Calculated properties

With rev-vdW-DF2, we obtain for Ga2TeS (R3m) (-1% uniaxial strain along [1-100]) an average electron effective mass of 0.18 m_0.